Simulation summary

harmonic transition-state theory on rev-vdW-DF2 gives the reaction Rh(acac)(CO)2* → Rh(CO)2* + acac* on Rh(211) precovered with 1.7 acac per nm² (1.78 nm² cell, acac: acetylacetonate) (remark: this method missed its lab check on clean surfaces' barriers; any barrier to entering the layer is left out; may be too fast, as any rise to the separated fragments isn't counted) a decadic logarithm of the reactive sticking coefficient at 300 °C in the absence of blocking by the layer of 0.0.